DFT results

- baddeleyite-type HfO2, Mg_Hf–Y_Hf pair, charge 0, spin 1/2, about C1 symmetry, nucleus: O with 3 Hf at 2.05 to 2.14 Å, 3.28 Å from the atom with the most spin: DD-PBE0 on HSE06 geometries isotropic part of the ¹⁷O hyperfine tensor -14.7 MHz, ¹⁷O anisotropic HFCC A_aniso (A∥ = A_iso + 2A_aniso) -13.2 MHz, ¹⁷O quadrupole coupling constant 0.80 MHz, spin density integrated over the atom's Voronoi cell 0.076 electrons